Simulation summary

At the GGA-PBEsol level, CeB<sub>6</sub> (space group Pm-3m, no. 221) shows a lowest zone-centre optic mode frequency (negative when imaginary) of 177.2 1/cm.
According to PET-OMat-S (machine-learned potential), ordered RuSn<sub>0.75</sub>Si<sub>0.25</sub> (space group R3, no. 146) has a lowest zone-centre optic mode frequency (negative when imaginary) of 92.00 1/cm.
At the GFN1-xTB (tight binding) level, CuAu-type Ga<sub>0.5</sub>In<sub>0.5</sub>P shows a lowest zone-centre optic mode frequency (negative when imaginary) of 69.15 1/cm.
At the CHGNet 0.3.0 (machine-learned potential) level, ZrTiO4 (space group I-4m2) (-3% uniaxial strain along [001]) shows a lowest zone-centre optic mode frequency (negative when imaginary) of -228.9 1/cm.
At the GGA-PBE level, L10 GaTi (space group P4/mmm, no. 123) (under uniaxial strain of -1.2% in the [001] direction) shows a lowest zone-centre optic mode frequency (negative when imaginary) of 194.4 1/cm.
At the PET-OMat-S (machine-learned potential) level, Ni<sub>3</sub>Ti<sub>3</sub>SiGe<sub>2</sub> (space group P-62m, no. 189) shows a lowest zone-centre optic mode frequency (negative when imaginary) of 95.26 1/cm.
According to PET-OMat-S (machine-learned potential), RuZrN<sub>2</sub> (space group R-3m, no. 166) (shear strain of +3.6% between the [0001] and [1-100] directions) has a lowest zone-centre optic mode frequency (negative when imaginary) of 51.62 1/cm.
At the r2SCAN+rVV10 level, ordered W<sub>0.5</sub>Mo<sub>0.5</sub>Te<sub>2</sub> (space group P-6m2, no. 187) shows a lowest zone-centre optic mode frequency (negative when imaginary) of 22.75 1/cm.
At the GGA-PBE level, In<sub>2</sub>AlScN<sub>4</sub> (space group P2/m, no. 10) (biaxial ε<sub>∥</sub> = -1%, (001) plane) shows a lowest zone-centre optic mode frequency (negative when imaginary) of 118.4 1/cm and a mean high-frequency relative permittivity of 8.740.
At the GGA-PBE level, Nb<sub>2</sub>C (space group P-3m1, no. 164) (biaxial ε<sub>∥</sub> = +0.5%, (0001) plane) shows a lowest zone-centre optic mode frequency (negative when imaginary) of 145.3 1/cm.
According to SevenNet-l3i5 (machine-learned potential), ordered Hf<sub>0.2</sub>Zr<sub>0.8</sub>O<sub>2</sub> (space group I4/m, no. 87) (biaxial ε<sub>∥</sub> = +0.5%, (100) plane) has a lowest zone-centre optic mode frequency (negative when imaginary) of 79.23 1/cm.
According to SevenNet-l3i5 (machine-learned potential), GaInCu<sub>2</sub>O<sub>5</sub> (space group P6<sub>3</sub>/mmc, no. 194) has a lowest zone-centre optic mode frequency (negative when imaginary) of 36.04 1/cm.